We ran r2SCAN+rVV10 on CsScNpS5 [Cmcm] and found that its electron effective mass along [100] is 3.5 m_0 and its electron effective mass along c is 42 m_0.